{"compound": "SiC", "space_group": "P6_3mc", "system": "In_Si at an a-type edge threading dislocation, 4H, Burgers vector b = 1/3⟨11-20⟩, dislocation line ∥ [0001], (1-100) glide plane, most stable core found, one defect every 10.1 Å along the dislocation", "method": "DFT (r2SCAN)", "remark": "this method missed its lab check in Si; may not be converged with the cell's size; a better reconstructed core would probably bind less", "binding energy to the dislocation (positive = attractive) at a Fermi level 0.69 eV above the VBM [eV]": 3.43, "binding energy to the dislocation (positive = attractive) at a Fermi level 1.38 eV above the VBM [eV]": 3.09}
{"compound": "Nb", "space_group": "Im-3m", "system": "interstitial chlorine atom at the 1/2⟨111⟩ screw dislocation, dislocation with b = 1/2⟨111⟩ lying along ⟨111⟩, defect–image distance 8.5 Å along the line", "method": "r2SCAN on PBEsol geometries", "remark": "this method missed its lab check in other metals", "dislocation binding energy E_b (E_b > 0 means attraction) [eV]": 0.29}